Computed values

[PBEsol] alpha-quartz GeO2 in P3121, Li substituting for Ge, 1 in 9: substitution energy = 6.73 eV
[vdW-DF3-opt1] AgSr₂ in Pnma: calculated band gap = 0.00 eV
[HISS] ScInN2 in P3m1: calculated smallest direct gap = 2.815 eV
[r2SCAN] AlNbO4 in C2/c, (010) surface, 5.0 Å film: electron affinity = 3.38 eV
[PBEsol] Sn₂Ni in Fm3̄m, neutral V(Sn) center, 24-atom cell (remark: doubtful): density of states within about 0.4 eV of the Fermi level = 0.443 states/eV per atom
[rVV10] AgBSe₂ in P1̄, two-dimensional (2D) nanosheet, 1 layer: ionization energy = 5.68 eV
[r2SCAN+D3(BJ)] CaLi₂Br₄ in C2/m, (110) face, 16.2 Å film: electron affinity = 2.10 eV
[PET-OMat-S (machine-learned potential)] Li3LaAs2 in P-3m1: formation energy = -1.02 eV/atom
[HISS+SOC] SrPdAuAs2, (100) film, about 9 Å thick (on the ordered crystal's own axes), with Cd for the outermost Au (remark: doubtful): work function = 3.85 eV
[AM05] GaNiLa₂Si₂ in Imm2 (remark: doubtful: it includes the strain energy of another functional's geometry): formation energy = -0.74 eV/atom
[r2SCAN] AlInS₂ in Ima2, (010) face, 9.0 Å film: surface energy = 0.28 J/m2
[r2SCAN+D3(BJ)] SrI2 in R-3m, sheet, 2 layers: hole mass (harmonic mean over directions) = 3.155 m_e
[r2SCAN] VTi₇C₄ in R3m, Zr(Ti) center (site 2 of 3), 7.14% Zr: lattice constant a = 6.090 Å, lattice constant c = 14.93 Å, mean distance from the doped site to its 3 nearest neighbours = 2.243 Å, change in volume per atom = 2.135 %
[HSE06] AgLaBaS₃ in P2₁/m, neutral V(S) center (6-fold site), 24-atom cell: calculated widest gap near the Fermi level = 1.447 eV, calculated gap between filled and empty levels = 1.447 eV
[BEEF-vdW] ZnCo₃C in R3̄m, Mg(Zn) center, 1 in 7: density of states within about 0.4 eV of the Fermi level = 0.935 states/eV per atom, spin polarisation near the Fermi level = -30.08 %, net spin moment of the cell = 7.753 μB, largest spin moment on one atom = 0.431 μB
[r2SCAN+SOC] L12 AgPt₃, (311) face, 3.6 Å film: work function = 5.01 eV